Simulation summary

Pca2_1 Hf0.5Zr0.5O2 (001) slab in vacuum (3 cation layers), polar axis along c, alternating Hf and Zr planes, 1 OH⁻ adsorbed on the positive surface and 1 H⁺ on the negative surface per 26 Å² cell by r2SCAN on r2SCAN+rVV10 geometries (remark: not checked against measurements; sensitive to the arrangement of H) → vacuum level (VL) offset of the +P face with respect to the −P face -0.29 eV
Pca2_1 ZrO2 (111) slab in vacuum (5 cation layers), polar c axis, -1.5% in-plane biaxial strain, 1 OH⁻ on the P+ face and 1 H⁺ on the P− face per 44 Å² by r2SCAN+rVV10 (remark: not checked against measurements; sensitive to the arrangement of H) → vacuum level (VL) offset of the +P face with respect to the −P face 0.22 eV, shift in bulk-based ionization potential from the bare-slab value (averaged over both surfaces) -0.63 eV